DFT results

## Ca₂NH (R3̄m), on the lattice of Sr2NH
DFT (PBEsol) results
mean nearest-neighbour distance: 2.595 angstrom
average distance from the Ca site to its 6 nearest neighbors: 2.690 angstrom